First-principles data

- TiMgGa (space group P63/mmc): r2SCAN formation energy -0.22 eV per atom
- MgCdHg₂Se₄ (space group Pmm2): LDA (remark: doubtful: it includes the strain energy of another functional's geometry) formation energy -0.53 eV per atom
- tungsten diboride (WB₂) (space group R3̄m): RPA@r²SCAN formation energy -0.32 eV per atom
- Cu₄TiGeS₆ (space group Cm): PET-MAD-S 1.6 (machine-learned potential) formation energy -0.67 eV per atom
- Mg₃Cd₃SeSTe₄ (space group Cm), superlattice with 1/1 periodicity: HSE06 formation energy -0.90 eV per atom
- USb₂O₆ (space group C2/m): r²SCAN+D3(BJ) formation energy -2.26 eV per atom
- CeSnO4 (space group P4/mmm), 1 + 1 superlattice: PBEsol formation energy -2.38 eV per atom
- CoPdSi₂ (space group P2₁): r2SCAN formation energy -0.32 eV per atom
- MgHgCd₂Se₄ (space group I4̄), superlattice with 1/1 periodicity: optB88-vdW (remark: doubtful: it includes the strain energy of another functional's geometry) formation energy -0.65 eV per atom
- Mn₂FePb₃ (space group Cmmm): PET-OMat-S (machine-learned potential) formation energy 0.31 eV per atom
- Sc3TiPt2 (space group P4/mmm): TM (remark: doubtful: it includes the strain energy of another functional's geometry) formation energy -0.70 eV per atom
- HfTiC (space group R3̄m), superlattice with 2/2 periodicity: r2SCAN formation energy -0.78 eV per atom
- CrRu₃Zn₂ (space group P4/mmm): PBEsol formation energy 0.09 eV per atom
- LiAgP₂ (space group Cc): r2SCAN (remark: doubtful: it includes the strain energy of another functional's geometry) formation energy -0.26 eV per atom
- HgGeBiSb (space group I2₁2₁2₁), superlattice with 1/1 periodicity: SevenNet-l3i5 (machine-learned potential) formation energy 0.13 eV per atom
- YCoFeSiGe (space group P4̄m2), superlattice with 1/1 periodicity: WC (remark: doubtful: it includes the strain energy of another functional's geometry) formation energy -0.71 eV per atom
- ZrSn (space group Cmcm): PBEsol formation energy -0.54 eV per atom
- GdCu2 (space group Imma): r2SCAN formation energy -0.20 eV per atom
- CuNiZn₂Ge (space group P2/m), superlattice with 1/1 periodicity: MACE-MPA-0 (machine-learned potential) formation energy -0.11 eV per atom
- Ge₄SeSTe₂ (space group Pm), superlattice with 1/1 periodicity: rev-vdW-DF2 formation energy -0.14 eV per atom
- Ti₆SnPb (space group Pm3̄), superlattice with 1/1 periodicity: rMS-RPBEl (remark: doubtful: it includes the strain energy of another functional's geometry) formation energy -0.23 eV per atom
- HfZrCSe (space group P6̄m2): HSE06 formation energy -1.36 eV per atom
- VPd₂Pt₂ (space group P4/n), superlattice with 2/2 periodicity: MS-B86bl (remark: doubtful: it includes the strain energy of another functional's geometry) formation energy -0.35 eV per atom
- YScTi₄Co₂ (space group Pm), superlattice with 1/1 periodicity: PBEsol formation energy -0.16 eV per atom
- Mg₄RhNiAuAg (space group R3̄m), superlattice with 2/2 periodicity: PET-OMat-S (machine-learned potential) formation energy -0.36 eV per atom
- CaCuAuSn2 (space group P2/m), 1 + 1 superlattice: PBEsol formation energy -0.43 eV per atom
- Ca4Cu3Ag3Ga2 (space group R-3m), 2 + 2 superlattice: PBEsol formation energy -0.27 eV per atom
- Ba₂SrMgSe₂S₂ (space group Pm), superlattice with 3/3 periodicity: BEEF-vdW (remark: doubtful: it includes the strain energy of another functional's geometry) formation energy -1.89 eV per atom
- Mn₂CoNiSi₂ (space group P2₁/c), superlattice with 2/2 periodicity: PET-OMat-S (machine-learned potential) formation energy -0.48 eV per atom
- CeSeCl (space group P4/nmm): BEEF-vdW (remark: doubtful: it includes the strain energy of another functional's geometry) formation energy -2.06 eV per atom
- ZnCdTi₂O₆ (space group R3), superlattice with 2/2 periodicity: MACE-MPA-0+D3(BJ) (machine-learned potential) formation energy -2.47 eV per atom
- Co₂HfSiGe (space group I4mm), superlattice with 3/3 periodicity: PBEsol formation energy -0.66 eV per atom